HSE06 on r²SCAN geometries predicts that 4H-SiC:As (P63mc, [As] = 3.0×10²¹ cm⁻³, 6.25% of Si sites) (periodic neutral impurity centers of 3m symmetry, pseudo-cubic site with a first shell of 4 C, pristine r2SCAN lattice vectors, non-SOC calculation) (remark: this method missed its lab check; another form is close in energy, and other methods may prefer it; the Fermi level is uncertain) has a Fermi level above the valence band edge of 3.438 eV. HSE06 on r²SCAN geometries gives InAs:Te (F-43m, N_Te = 5.6×10²⁰ cm⁻³, 3.12% of As sites) (ordered neutral dopants, r2SCAN+rVV10 lattice parameters of the pristine host, spin-orbit coupling neglected) (remark: this method missed its lab check; the sampled k-points may miss some valleys) a Fermi level above the valence band edge of 1.747 eV, a rise of the absorption edge of 1.474 eV, an optical effective mass of the electrons of 0.230 m_e and a unscreened plasma energy of 1.82 eV. HSE06 on r²SCAN geometries gives 3C-SiC (F-43m) with Bi on 6.25% of the Si sites (3.0×10²¹ cm⁻³) (periodic array of neutral dopants, at the undoped r2SCAN lattice, no spin-orbit coupling) (remark: this method missed its lab check) a Fermi level above the valence band edge of 3.137 eV, an optical effective mass of the electrons of 0.405 m_e and a unscreened plasma energy of 3.21 eV. TASK on r²SCAN geometries predicts that Si3Ge (P-4m2) doped with phosphorus to 1.5×10²¹ atoms/cm³ (occupying 12.5% of the Ge sites) (ordered alloy, neutral dopants in a periodic supercell, undoped r2SCAN lattice parameters, without SOC) (remark: the same calculation in HSE06 missed its lab check; the sampled k-points may miss some valleys) has a Fermi level above the valence band edge of 1.322 eV, an optical effective mass of the electrons of 0.461 m_e and a unscreened plasma energy of 2.12 eV. DFT-r2SCAN predicts that Si3Ge (P-4m2) doped to a level of 7.5×10²⁰/cm³ by replacing 6.25% of its Ge with P (ordered alloy, neutral dopants in a periodic supercell, undoped r2SCAN lattice parameters, without SOC) (remark: the same calculation in HSE06 missed its lab check; the sampled k-points may miss some valleys) has a Fermi level above the valence band edge of 0.952 eV, an optical effective mass of the electrons of 0.451 m_e and a unscreened plasma energy of 1.52 eV. HSE06 on r²SCAN geometries gives Sb-substituted 3C-SiC (F-43m, 1.56% of the Si sublattice, dopant concentration 7.6×10²⁰ cm⁻³) (periodically repeated neutral dopants, lattice constants fixed at the undoped r2SCAN values, no SOC) (remark: this method missed its lab check) a Fermi level above the valence band edge of 2.612 eV, an optical effective mass of the electrons of 0.334 m_e and a unscreened plasma energy of 1.77 eV. DFT-r2SCAN predicts that rhombohedral InGaZnO4 (R3m) with Ge substituting for 11.1% of the In (1.4×10²¹ dopants per cm³) (non-SOC calculation, crystal with distinct Ga and Zn layers, ordered array of charge-neutral dopants, undoped lattice constants from r2SCAN) (remark: the same calculation in HSE06 missed its lab check) has a Fermi level above the valence band edge of 2.908 eV, a rise of the absorption edge of 1.172 eV, an optical effective mass of the electrons of 0.471 m_e and a unscreened plasma energy of 2.00 eV. DFT-r2SCAN gives SnO2:W (P42/mnm, 3.12% of Sn sites, [W] = 8.6×10²⁰ cm⁻³) (periodically repeated neutral dopants, lattice constants fixed at the undoped r2SCAN values, no SOC) (remark: the same calculation in HSE06 missed its lab check; the Fermi level is uncertain) a Fermi level above the valence band edge of 2.939 eV and a rise of the absorption edge of 1.316 eV. LAK on r²SCAN geometries gives P63mc ZnO containing 2.6×10²¹ cm⁻³ of Sb_Zn substitutional defects (6.25% of Zn sites) (periodic array of neutral dopants, at the undoped r2SCAN lattice, site symmetry 1, no spin-orbit coupling) (remark: the same calculation in HSE06 missed its lab check; another form is close in energy, and other methods may prefer it; the Fermi level is uncertain) a Fermi level above the valence band edge of 3.280 eV and a rise of the absorption edge of 2.044 eV. HSE06 on r²SCAN geometries gives β-Ga2O3 (C2/m) with substitutional F_O at a concentration of 3.2×10²¹ cm⁻³ (5.56% of O sites) (neutral dopant in a periodic supercell, site coordinated by 3 Ga (1 tetrahedral), undoped r2SCAN lattice parameters, C_s site symmetry, without SOC) (remark: this method missed its lab check; another form is close in energy, and other methods may prefer it) a Fermi level above the valence band edge of 5.705 eV, a rise of the absorption edge of 1.579 eV, an optical effective mass of the electrons of 0.543 m_e and a unscreened plasma energy of 2.84 eV. HSE06 on r²SCAN geometries predicts that β-Ga2O3 (C2/m) with substitutional Hf_Ga at a concentration of 1.6×10²¹ cm⁻³ (4.17% of Ga sites) (periodic supercell, dopant charge state q = 0, site next to 6 O, undoped r2SCAN cell parameters, site point group m, SOC not included) (remark: this method missed its lab check) has a Fermi level above the valence band edge of 5.502 eV, a rise of the absorption edge of 1.377 eV, an optical effective mass of the electrons of 0.456 m_e and a unscreened plasma energy of 2.19 eV. HSE06 on r²SCAN geometries gives Ge (Fd-3m) with P on 3.12% of the Ge sites (1.4×10²¹ cm⁻³) (periodic array of neutral dopants, at the undoped r2SCAN lattice, no spin-orbit coupling, conduction band edge taken at L) (remark: this method missed its lab check; the Fermi level is uncertain; the sampled k-points may miss some valleys) a Fermi level above the valence band edge of 1.203 eV and a rise of the absorption edge of 0.547 eV. LAK on r²SCAN geometries gives β-Ga2O3 (C2/m) with substitutional Zr_Ga at a concentration of 1.6×10²¹ cm⁻³ (4.17% of Ga sites) (periodic supercell, dopant charge state q = 0, site next to 6 O, undoped r2SCAN cell parameters, site point group m, SOC not included) (remark: the same calculation in HSE06 missed its lab check) a Fermi level above the valence band edge of 4.676 eV, a rise of the absorption edge of 1.444 eV, an optical effective mass of the electrons of 0.492 m_e and a unscreened plasma energy of 2.11 eV. DFT-r2SCAN gives C2/m β-Ga2O3 with 1.11% H substitution on the O sublattice (6.3×10²⁰ dopants/cm³) (neutral dopant in a periodic supercell, site coordinated by 3 Ga (1 tetrahedral), undoped r2SCAN lattice parameters, C_s site symmetry, without SOC) (remark: the same calculation in HSE06 missed its lab check; another form is close in energy, and other methods may prefer it) a Fermi level above the valence band edge of 3.825 eV, a rise of the absorption edge of 0.869 eV, an optical effective mass of the electrons of 0.408 m_e and a unscreened plasma energy of 1.46 eV. LAK on r²SCAN geometries gives arsenic-doped germanium (Fd-3m) with a substitutional dopant concentration of 2.0×10²⁰ cm⁻³ (0.463 at.%) (non-SOC calculation, ordered array of neutral impurities, host at its undoped r2SCAN lattice constants, conduction band edge defined at L) (remark: the same calculation in HSE06 missed its lab check; the sampled k-points may miss some valleys) a Fermi level above the valence band edge of 0.913 eV, a rise of the absorption edge of 0.134 eV, an optical effective mass of the electrons of 0.158 m_e and a unscreened plasma energy of 1.33 eV. DFT-r2SCAN gives GaN:S (P6₃mc) with [S] = 6.1×10²⁰ cm⁻³ (1.39% of N sites) (periodically repeated neutral dopants, lattice constants fixed at the undoped r2SCAN values, no SOC) (remark: the same calculation in HSE06 missed its lab check) a Fermi level above the valence band edge of 3.300 eV, a rise of the absorption edge of 1.095 eV, an optical effective mass of the electrons of 0.372 m_e and a unscreened plasma energy of 1.50 eV. DFT-r2SCAN predicts that InGaZnO4 (R3m) with Ge on 6.25% of the In sites (7.7×10²⁰ cm⁻³) (crystal with Ga and Zn in separate layers, periodic array of neutral dopants, at the undoped r2SCAN lattice, no spin-orbit coupling) (remark: the same calculation in HSE06 missed its lab check) has a Fermi level above the valence band edge of 2.638 eV, a rise of the absorption edge of 0.897 eV, an optical effective mass of the electrons of 0.396 m_e and a unscreened plasma energy of 1.63 eV. DFT-r2SCAN gives Lu-substituted R3m InGaZnO4 (Zn-site fraction 6.25%, dopant density 7.7×10²⁰ cm⁻³) (non-SOC calculation, crystal with distinct Ga and Zn layers, ordered array of charge-neutral dopants, undoped lattice constants from r2SCAN) (remark: the same calculation in HSE06 missed its lab check) a Fermi level above the valence band edge of 2.805 eV, a rise of the absorption edge of 1.064 eV, an optical effective mass of the electrons of 0.393 m_e and a unscreened plasma energy of 1.64 eV. DFT-r2SCAN predicts that P63mc ZnO containing 2.6×10²¹ cm⁻³ of In_Zn substitutional defects (6.25% of Zn sites) (periodically repeated neutral dopants, lattice constants fixed at the undoped r2SCAN values, no SOC) (remark: the same calculation in HSE06 missed its lab check; the Fermi level is uncertain) has a Fermi level above the valence band edge of 2.642 eV and a rise of the absorption edge of 1.639 eV. TASK on r²SCAN geometries gives 4H-SiC (P63mc) with P on 0.781% of the Si sites (3.8×10²⁰ cm⁻³) (periodic array of neutral dopants, site beside 4 C (quasi-cubic), at the undoped r2SCAN lattice, site symmetry 3m, no spin-orbit coupling) (remark: the same calculation in HSE06 missed its lab check; another form is close in energy, and other methods may prefer it) a Fermi level above the valence band edge of 3.171 eV, an optical effective mass of the electrons of 0.390 m_e and a unscreened plasma energy of 1.16 eV. LAK on r²SCAN geometries predicts that InAs:S (F-43m, N_S = 2.8×10²⁰ cm⁻³, 1.56% of As sites) (ordered neutral dopants, r2SCAN+rVV10 lattice parameters of the pristine host, spin-orbit coupling neglected) (remark: the same calculation in HSE06 missed its lab check; the sampled k-points may miss some valleys) has a Fermi level above the valence band edge of 1.637 eV, a rise of the absorption edge of 1.129 eV, an optical effective mass of the electrons of 0.251 m_e and a unscreened plasma energy of 1.23 eV. DFT-r2SCAN gives P63mc GaN containing 2.7×10²¹ cm⁻³ of Ge_Ga substitutional defects (6.25% of Ga sites) (periodically repeated neutral dopants, lattice constants fixed at the undoped r2SCAN values, no SOC) (remark: the same calculation in HSE06 missed its lab check; the Fermi level is uncertain) a Fermi level above the valence band edge of 4.010 eV and a rise of the absorption edge of 2.009 eV. LAK on r²SCAN geometries gives heavily niobium-doped In2O3 (Ia-3) with 6.25% indium-site substitution (1.9×10²¹ cm⁻³) (neutral dopants periodically arranged on sites of symmetry 2 with 6-fold oxygen coordination, undoped lattice constants from r2SCAN, SOC omitted) (remark: the same calculation in HSE06 missed its lab check; another form is close in energy, and other methods may prefer it; the Fermi level is uncertain) a Fermi level above the valence band edge of 3.636 eV and a rise of the absorption edge of 1.738 eV. LAK on r²SCAN geometries predicts that ZnO:Sb (P6₃mc) with [Sb] = 8.8×10²⁰ cm⁻³ (2.08% of Zn sites) (non-SOC calculation, ordered array of charge-neutral dopants, undoped r2SCAN cell parameters, dopant point group 3m) (remark: the same calculation in HSE06 missed its lab check; another form is close in energy, and other methods may prefer it) has a Fermi level above the valence band edge of 2.525 eV, a rise of the absorption edge of 1.178 eV, an optical effective mass of the electrons of 0.484 m_e and a unscreened plasma energy of 1.59 eV. DFT-r2SCAN predicts that Te-substituted 3C-SiC (F-43m) at a doping level of 1.5×10²¹ atoms/cm³ (3.12% of Si lattice positions) (non-SOC calculation, ordered array of charge-neutral dopants, undoped r2SCAN cell parameters, dopant point group -43m) (remark: the same calculation in HSE06 missed its lab check; another form is close in energy, and other methods may prefer it) has a Fermi level above the valence band edge of 2.521 eV, an optical effective mass of the electrons of 0.431 m_e and a unscreened plasma energy of 3.11 eV. HSE06 on r²SCAN geometries gives GaAs:Te (F-43m, N_Te = 6.9×10²⁰ cm⁻³, 3.12% of As sites) (periodically repeated neutral dopants, lattice constants fixed at the undoped r2SCAN values, no SOC) (remark: this method missed its lab check; the sampled k-points may miss some valleys) a Fermi level above the valence band edge of 2.036 eV, a rise of the absorption edge of 0.787 eV, an optical effective mass of the electrons of 0.195 m_e and a unscreened plasma energy of 2.20 eV. HSE06 on r²SCAN geometries predicts that bismuth-doped silicon (Fd-3m) with a substitutional dopant concentration of 7.7×10²⁰ cm⁻³ (1.56 at.%) (periodically repeated neutral dopants, lattice constants fixed at the undoped r2SCAN values, no SOC) (remark: this method missed its lab check) has a Fermi level above the valence band edge of 1.286 eV, an optical effective mass of the electrons of 0.349 m_e and a unscreened plasma energy of 1.75 eV. TASK on r²SCAN geometries predicts that β-Ga2O3 (C2/m) with Sn on 4.17% of the Ga sites (1.6×10²¹ cm⁻³) (periodic array of neutral dopants, site beside 6 O, at the undoped r2SCAN lattice, site symmetry m, no spin-orbit coupling) (remark: the same calculation in HSE06 missed its lab check; the Fermi level is uncertain) has a Fermi level above the valence band edge of 5.168 eV and a rise of the absorption edge of 1.125 eV. TASK on r²SCAN geometries predicts that 3C-SiC (F-43m) with N on 3.12% of the C sites (1.5×10²¹ cm⁻³) (periodic array of neutral dopants, at the undoped r2SCAN lattice, no spin-orbit coupling) (remark: the same calculation in HSE06 missed its lab check) has a Fermi level above the valence band edge of 2.649 eV, an optical effective mass of the electrons of 0.348 m_e and a unscreened plasma energy of 2.45 eV. HSE06 on r²SCAN geometries gives Si3Ge (P-4m2) with Te on 12.5% of the Ge sites (1.5×10²¹ cm⁻³) (ordered alloy, periodic array of neutral dopants, at the undoped r2SCAN lattice, no spin-orbit coupling) (remark: this method missed its lab check; the Fermi level is uncertain; the sampled k-points may miss some valleys) a Fermi level above the valence band edge of 1.352 eV. HSE06 on r²SCAN geometries predicts that SnO2:Sb (P42/mnm, 3.12% of Sn sites, [Sb] = 8.6×10²⁰ cm⁻³) (periodically repeated neutral dopants, lattice constants fixed at the undoped r2SCAN values, no SOC) (remark: this method missed its lab check) has a Fermi level above the valence band edge of 3.779 eV, a rise of the absorption edge of 1.118 eV, an optical effective mass of the electrons of 0.355 m_e and a unscreened plasma energy of 1.83 eV. TASK on r²SCAN geometries gives InGaZnO4 (R3m) with Ta on 25% of the In sites (3.1×10²¹ cm⁻³) (crystal with Ga and Zn in separate layers, periodic array of neutral dopants, at the undoped r2SCAN lattice, no spin-orbit coupling) (remark: the same calculation in HSE06 missed its lab check; the band is ill-defined, so it's taken as rigid; the Fermi level is uncertain; dopant states pin the Fermi level, so the carrier count is an estimate) a Fermi level above the valence band edge of 4.286 eV and a rise of the absorption edge of 1.623 eV.